First-principles data

| compound | symmetry | method | result |
|---|---|---|---|
| Mg2Rh5SnSi2 | P4/mbm | DFT-r2SCAN | ħω_p (intraband, unscreened) 3.40 eV; minimum Drude plasma frequency over polarization directions 2.17 eV; lowest volume plasmon energy Ep 13.35 eV; −Re(ε)/Im(ε) at a wavelength of 633 nm 0.13; solar energy absorption of an opaque layer 43 %; visible light transmittance of a 10 nm film 30 % |
| MoMnCo | Imma | DFT-r2SCAN | real dielectric function ε1(633 nm) 4.1; imaginary part of the dielectric function at 633 nm 33 |
| LaNi2Zn2 | I4/mmm | DFT-r2SCAN | La 5d PDOS at EF (states/eV/La atom) 0.68; La 4f PDOS at EF (states/eV/La atom) 0.082; Ni 3d PDOS at EF (states/eV/Ni atom) 0.50; Zn 3d PDOS at EF (states/eV/Zn atom) 0.009 |
| TaSi | Immm | DFT-r2SCAN | real dielectric function ε1(633 nm) 4.9; imaginary part of the dielectric function at 633 nm 22 |
| Cu3Co4O12 | Im-3 | r2SCAN+U | shortest Cu–O distance 1.81 angstrom; shortest Co–O distance 1.87 angstrom |
| Ca2Ni15Al2 | R-3m | r2SCAN with spin–orbit coupling | magnetocrystalline anisotropy K 0.42 MJ/m³; magnetocrystalline anisotropy energy 0.042 meV per magnetic atom; μ₀H_K 3.7 T; magnetic hardness parameter κ 2.53; BH_max limit 16 kJ/m³; spin magnetization 0.29 T |
| C12H11IO4 | P-1 | r2SCAN+rVV10 | C24 3.4 GPa; C25 0.2 GPa; C26 -6.8 GPa; C34 -0.3 GPa; C35 -2.4 GPa; C36 -0.5 GPa |
| Mg8Au2In3 | Cmmm | DFT-r2SCAN | ρλ product along the least favorable axis 18.9 ×10⁻¹⁶ Ω m² |